Simulation summary

| Compound | Symmetry | Case | observed | Method | Result |
|---|---|---|---|---|---|
| Ir5MgB3 | Imm2, #44 | - | - | DFT (r2SCAN) | magnetic moment per atom 0.00 μ_B/atom |
| PtCoLi4O6 | C2, #5 | double counting: following, kelvin: 600 | - | PBEsol+DMFT at 600 K | share of the density of states projected onto magnetic ions at the poorer edge of that gap 0.0 % |
| Cs3Fe4P4O16 | P1, #1 | - | - | DFT (r2SCAN) | formation energy per atom -2.15 eV per atom |
| BeBa3O3Te | P63/mmc, #194 | - | - | DFT-PBE | formation energy per atom -2.43 eV per atom |
| CuAlBr4 | P-42c | - | - | DFT (r2SCAN) | bulk modulus B 14 GPa |
| Y3Pt2 | R-3 | - | - | DFT (r2SCAN) | formation energy per atom -1.13 eV per atom |
| BaO | R3m | - | BaO (NaCl type, Fm-3m): smallest direct gap = 3.98 eV (single crystal, 2 K, direct gap at X point) | hybrid DFT (HSE06) | calculated smallest valence-to-conduction band separation at the same k-point 3.85 eV |
| CuMnGe | F-43m, #216 | transition: Curie | - | PBE force theorem, Monte Carlo | force-theorem Curie point 824 K |